When a bilayer of α-In2Se3-type Al2Te3 (fourfold side up) on α-In2Se3-type Al2Te3 (fourfold side down) sliding from AbBcA BcAaB to AbBcA CaBbC stacking (bottom-up stacking notation, uppercase anions) is calculated with r²SCAN+rVV10 (remark: not checked against measurements; a change to the β form may be easier than sliding), the sliding barrier (out of AbBcA BcAaB stacking) is 23.59 meV per unit cell, the sliding barrier per area (out of AbBcA BcAaB stacking) is 1.633 meV/Å² and the sliding barrier (out of AbBcA CaBbC stacking) is 13.32 meV per unit cell. We ran r²SCAN with HSE06 band edges on a Pb atom occupying an Al lattice site (Pb_Al) in cubic ordered Ga₀.₂₅Al₀.₇₅P (space group P-43m, No. 215) (ordered structure, atoms exchanged with the bulk elements) (remark: not checked against measurements) and found that its defect formation energy with E_F halfway between the VBM and CBM is 2.30 eV and its most stable charge state with the Fermi level at midgap is 1 e. We ran PBEsol ΔSCF on r²SCAN geometries on a vacancy–H defect pair (v_Sb–Hᵢ) in cubic gallium(III) antimonide (charge 0, atom: Ga with 1 H at 1.57 Å and 3 Sb at 2.64 to 2.66 Å, 1.6 Å from the defect) (remark: such values missed their lab check, which had only other elements; one k-point can split like atoms by about 0.3 eV; less sure, as charge may have moved towards the hole) and found that its Ga 2p BE shift vs. pristine crystal is -0.28 eV. We ran LAK on r²SCAN geometries on an O atom (bonded to 3 Ga; 3.60 Å from the defect) at interstitial H (charge +1; as a hydroxyl; nearest metals Zn at 2.3 Å, Ga at 2.6 Å, Ga at 2.6 Å, Zn at 2.6 Å and Zn at 2.7 Å) in amorphous gallium-zinc oxide (1:1 Ga:Zn) (remark: such values missed their lab check; a learned potential made the glass) and found that its ¹⁷O quadrupolar coupling constant C_Q is 5.83 MHz. We ran HISS on Si on Hf's site next to Si on Hf's site in monoclinic HfO2 (space group P21/c) (net spin 0 μB at charge 0 and 1 μB at charge -1) (remark: one charge is never the lowest (negative U); one vibration describes it poorly; from an extrapolated curve; such barriers missed their lab check, and real ones can be far lower) and found that its classical thermal barrier for electron capture from the 1D configuration-coordinate model, starting charge state 0 is 0.60 eV and its Marcus barrier for electron capture in charge state 0 is 0.29 eV. We ran r2SCAN meta-GGA on an O atom (bonded to 3 Ga; 3.01 Å from the defect) at an O vacancy (charge 0; the missing O was bonded to 3 Ga; nearest metals Ga at 1.5 Å, Ga at 1.7 Å, Ga at 2.4 Å, Ga at 3.1 Å and Ga at 3.4 Å) in amorphous gallium-zinc oxide (5:1 Ga:Zn) (remark: such values missed their lab check; a learned potential made the glass) and found that its ¹⁷O quadrupolar coupling constant C_Q is 5.39 MHz and its electric-field-gradient (EFG) asymmetry η is 0.51. When an F atom (bonded to Cl; accepting an H bond from N; one of 3 alike) of intact adsorbed ClF3 on NH₂- and H-passivated Si(100)-2×1 (one of each per dimer, NH₂ lining one side of the row and H the other) (surface coverage 0.85 nm⁻²) is calculated with HSE06 ΔSCF on r²SCAN+rVV10 geometries (remark: at best metastable, as a reacted form is lower; less sure, as electrons probably drifted into a level that the hole pulls down), the binding energy E_b of the fluorine 1s level with respect to the vacuum level of the surface without adsorbates (calibrated to one measured line) is 688.12 eV. We ran HSE06 on r²SCAN geometries on an O atom (bonded to 4 In; 3.48 Å from the defect) at interstitial H (charge +1; as a hydroxyl; nearest metals In at 2.6 Å, In at 2.6 Å, In at 2.6 Å, In at 2.7 Å and In at 2.8 Å) in amorphous In2O3 (remark: such values missed their lab check; a learned potential made the glass) and found that its ¹⁷O quadrupolar coupling constant C_Q is 3.39 MHz. We ran r²SCAN+rVV10 on the ligand transfer F* + SnCl4 → Cl* + SnFCl3, which hands Cl to a top Al atom (originally bonded to 2 O and 2 F) on fluorinated α-Al₂O₃(0001) with 10.2 F/nm² (cell area 1.37 nm²) (remark: not checked against measurements; the starting site has a lower form) and found that its ΔE_ads before reaction (negative if bound) is -0.72 eV, its reaction energy from the separated reactants to the separated products is 0.52 eV, its reaction energy with products still adsorbed, relative to the separated reactants is -0.67 eV and its desorption energy of the volatile product is 1.19 eV. We ran r2SCAN meta-GGA on a Zn atom (bonded to 4 O; 3.93 Å from the defect) at an O vacancy holding two H (charge 0; as two H on metals; the missing O was bonded to 1 Ga and 3 Zn; nearest metals Zn at 1.9 Å, Zn at 2.0 Å, Zn at 2.5 Å, Ga at 3.2 Å and Zn at 3.3 Å) in non-crystalline In–Ga–Zn oxide with [In]:[Ga]:[Zn] = 2:1:3 (remark: not checked against measurements; a learned potential made the glass; with the core hole its sign may differ) and found that its initial-state Zn 1s binding energy relative to the average for zinc in the defect-free film is 0.12 eV and its Zn 1s BE shift (initial state only, same atom, defective minus pristine) is -0.07 eV. When the reaction Si-Si + HCl → Si-Cl + H-Si of one molecule with one Si-Si bond in Si-rich hydrogenated amorphous silicon nitride (a-SiN:H, 13 at.% H, Si₅₂N₅₆H₁₆ supercell) (at a 2.28 Å bond chosen as representative, where the Si under attack is bound to 2 N and 2 Si and the departing Si to 2 N and 2 Si, the latter's back bonds at 86°, 102° and 119° to the bond) is calculated with r²SCAN on r²SCAN+rVV10 geometries (remark: the same calculation in r2SCAN+rVV10 missed its lab check on reaction energies; the glass is a bond-switching model; other bonds change too; the attacked bond doesn't fully break), the reaction energy relative to the gas-phase molecule and the pristine glass (negative = exothermic) is 1.00 eV. When Cl substituting for Co at the coincidence interface of B20 CoSi(001) with bcc Ta(110) (one solute atom per 1.15 nm², matched at 6:15 surface cells, rotated by 1°, Ta strained by 2.7% and -3.2%) is calculated with r2SCAN meta-GGA (remark: this method missed its lab check; an idealized interface, with no sites tried inside the Ta; r2SCAN probably overstates its magnetism; the host has moments that may be an artifact; the interface was relaxed in a higher electronic state; the conductor would break within itself first), the ΔW_sep per solute atom (Rice-Wang), solute on the CoSi fracture surface, negative for embrittlement is -3.53 eV and the areal change in work of separation caused by the solute (negative if embrittling), solute on the CoSi fracture surface is -0.49 J/m2.